Calculated properties

| formula | space group | system | method | result |
|---|---|---|---|---|
| Cu2P | - | slab model of the (111) surface, roughly 12 Å in thickness, outermost Cu sites occupied by Pd | DFT-PBEsol | calculated VBM–CBM gap 0.00 eV |
| Cs4SSe | R-3m | I_S defect, substituted fraction x = 1/4 | TASK | largest on-site spin moment 0.011 Bohr magnetons |
| CdZnO2(010) surface | Pna21 | 10.3 Å thick | DFT-PBEsol | E_surf 0.92 J m⁻² |
| Fe4Co4PtNi | Amm2 | - | DFT-PBEsol | compression modulus 204 GPa |